| crystal | case | functional | remark | defect transition level (+2/+1) above EV of Si0.75Ge0.25 [eV] | defect transition level (+1/0) above EV of Si0.75Ge0.25 [eV] |
|---|---|---|---|---|---|
| V_Si near the SiO2/Si0.75Ge0.25(001) interface (Si0.75Ge0.25 strain-relaxed) | 7.9 Å into the Si0.75Ge0.25 from interface 1, at a site bonded to 1 Ge + 3 Si | TASK | one site in one model; one charge is only metastable; the same calculation in HSE06 missed its lab check | -0.52 | -0.22 |